According to GGA-PBEsol, Al2PSb (No. 156) has a maximum zone-centre phonon frequency ω_max of the modelled cell of 411.6 cm⁻¹.
At the GGA-PBEsol level, Al2SbAs (P3m1) shows a maximum zone-centre phonon frequency ω_max of the modelled cell of 354.2 cm⁻¹.
According to PET-MAD-S 1.6 (machine-learned potential), CdMgMoWO8 (No. 3) has a maximum zone-centre phonon frequency ω_max of the modelled cell of 871.7 cm⁻¹ and a mixing enthalpy with respect to P2 CdMgW2O8 and P2 CdMgMo2O8 of 2.608 meV atom⁻¹.
According to GGA-PBEsol, BaSrTi2O6 (I4mm) has a maximum zone-centre phonon frequency ω_max of the modelled cell of 787.6 cm⁻¹.
According to PET-MAD-S 1.6 (machine-learned potential), Zr2SnPbH6 (zirconium tin lead hydride) (No. 38) has a maximum zone-centre phonon frequency ω_max of the modelled cell of 1517 cm⁻¹.
According to GFN1-xTB (tight binding), Al3As2P (No. 9) has a maximum zone-centre phonon frequency ω_max of the modelled cell of 406.9 cm⁻¹ and a mixing enthalpy with respect to F-43m AlP and F-43m AlAs of -25.39 meV atom⁻¹.
According to EAM (force field), intermetallic PdAuPb8 (No. 21) has a maximum zone-centre phonon frequency ω_max of the modelled cell of 117.3 cm⁻¹.
At the PET-OMAD-S (machine-learned potential) level, NaLi3H8N4 (C2) shows a maximum zone-centre phonon frequency ω_max of the modelled cell of 3392 cm⁻¹.
According to GGA-PBEsol, a sheet of Mo2WSe3Te3 has a maximum zone-centre phonon frequency ω_max of the modelled cell of 320.3 cm⁻¹.
At the GGA-PBEsol level, GeO2 (I41/amd) shows a maximum zone-centre phonon frequency ω_max of the modelled cell of 797.7 cm⁻¹.
At the r²SCAN level, rock-salt InN (Fm-3m) shows a maximum zone-centre phonon frequency ω_max of the modelled cell of 500.5 cm⁻¹.
According to GGA-PBEsol, Y3In2Ga3N8 (yttrium indium gallium nitride) (No. 8) has a maximum zone-centre phonon frequency ω_max of the modelled cell of 606.5 cm⁻¹ and a reciprocal of the direction-averaged inverse hole effective mass of 1.385 m0.